{"compound": "amorphous In-Ga-O with In:Ga = 1:5", "system": "mean spectrum of 8 random O atoms, undefected host, quenched structure no. 3, broadening width 1 eV, energies corrected to reproduce the experimental peak in ZnO", "method": "r2SCAN with half a core hole", "remark": "such values missed their lab check; a learned potential made the glass", "leading-edge position of the O K-edge XAS at σ_abs = 0.25 Mb [eV]": 532.67, "O K-edge XAS centroid (528–548 eV) [eV]": 539.20, "position of the 1st of 2 absorption peaks at the O K edge [eV]": 535.0, "O K-edge absorption peak energy (2nd of 2 peaks) [eV]": 539.5}